## α-calcium fluoride, Re atom occupying a Ca lattice site
HSE06 results
distance from the Re atom to its nearest neighbour, F (charge +1): 2.15 Å
displacement of the Re atom from the lattice site (charge +1): 0.00 Å
distance from the Re atom to its nearest neighbour, F (charge 0): 1.98 Å
displacement of the Re atom from the lattice site (charge 0): 1.07 Å
distance from the Re atom to its nearest neighbour, F (charge -1): 2.04 Å
displacement of the Re atom from the lattice site (charge -1): 1.20 Å